{"formula": "aluminum bismuth selenide (Al5Bi3Se3)", "sg": "Pmm2", "xc": "rSCAN", "remark": "doubtful: it includes the strain energy of another functional's geometry", "energy of formation [eV per atom]": -0.39}
{"formula": "Al6 As1 N2 P3", "sg": "P3m1", "xc": "DFT-r2SCAN", "energy of formation [eV per atom]": -0.68}
{"formula": "intermetallic Mg2CdNi3Zn2", "sg": "Immm", "xc": "DFT-HSE06", "energy of formation [eV per atom]": -0.14}
{"formula": "sodium yttrium bismuth oxide (Na2YBiO4)", "sg": "P2/m", "xc": "DFT-HSE06", "energy of formation [eV per atom]": -2.05}
{"formula": "intermetallic BaMgAu2", "sg": "R-3m", "xc": "r2SCAN+rVV10+SOC", "energy of formation [eV per atom]": -0.67}
{"formula": "In4AuAs5", "sg": "Imm2", "xc": "DFT-HSE06", "energy of formation [eV per atom]": -0.16}
{"formula": "C2 P1 S1 Ta4", "sg": "P-6m2", "xc": "r2SCAN+SOC", "energy of formation [eV per atom]": -0.84}
{"formula": "ordered K0.25Rb0.25Li0.5I", "sg": "Amm2", "xc": "PET-MAD-S 1.6 (machine-learned potential)", "energy of formation [eV per atom]": -1.67}
{"formula": "ordered Ta0.5Nb0.5N", "sg": "Pmma", "xc": "PET-OMat-S (machine-learned potential)", "energy of formation [eV per atom]": -1.09}
{"formula": "hafnium palladium silver silicide (HfPdAgSi2)", "sg": "I-4m2", "xc": "PET-OMat-S (machine-learned potential)", "energy of formation [eV per atom]": -0.40}
{"formula": "intermetallic Sc2Pd4ZnGa", "sg": "P4/mmm", "xc": "DFT-PBEsol", "energy of formation [eV per atom]": -0.83}
{"formula": "Ba2 H2 Se1", "sg": "P-3m1", "xc": "DFT-r2SCAN", "energy of formation [eV per atom]": -1.31}
{"formula": "lithium magnesium chloride (Li2MgCl4)", "sg": "Cmmm", "xc": "DFT-HSE06", "energy of formation [eV per atom]": -1.96}
{"formula": "sodium arsenide (Na3As)", "sg": "Pm-3m", "xc": "DFT-r2SCAN", "energy of formation [eV per atom]": -0.39, "expt.": "Na3As (P63/mmc): formation enthalpy -217.7 kJ/mol"}
{"formula": "ordered ZrTa0.5Nb2.5Se6", "sg": "P1", "xc": "SCAN+rVV10", "remark": "doubtful: it includes the strain energy of another functional's geometry", "energy of formation [eV per atom]": -0.96}
{"formula": "L12 PtPd3", "xc": "MS0", "energy of formation [eV per atom]": -0.03}
{"formula": "L21 LuCu2In", "xc": "r2SCAN+SOC", "energy of formation [eV per atom]": -0.35}
{"formula": "As1 Ga1 In5 P5", "sg": "P3m1", "xc": "DFT-PBEsol", "energy of formation [eV per atom]": -0.21}
{"formula": "Sc2TeSeH2", "sg": "P-6m2", "xc": "PET-OMat-S (machine-learned potential)", "energy of formation [eV per atom]": -1.08}
{"formula": "intermetallic LiIn5", "sg": "P4/mmm", "xc": "DFT-HSE06", "remark": "doubtful: it relaxed to a cell whose proportions differ from the given one's by over 8%", "energy of formation [eV per atom]": -0.10}
{"formula": "Ag5 F1 H4", "sg": "R-3m", "xc": "DFT-PBEsol", "energy of formation [eV per atom]": 0.00}
{"formula": "calcium magnesium sulfide (CaMg2S3)", "sg": "P-3m1", "xc": "optB88-vdW", "energy of formation [eV per atom]": -2.06}
{"formula": "Co4GaAlSn2", "sg": "Pmmm", "xc": "BLYP", "remark": "doubtful: it includes the strain energy of another functional's geometry", "energy of formation [eV per atom]": 0.14}
{"formula": "ScNbGa", "sg": "P4/nmm", "xc": "DFT-HSE06", "energy of formation [eV per atom]": -0.51}